Computed values

Calculations on the (10-10) hexagonal WN surface (P6₃mc) (film thickness 10.0 Å) with PW91 (remark: doubtful: it includes the strain energy of another functional's geometry) yield a surface energy γ of 0.87 J/m^2.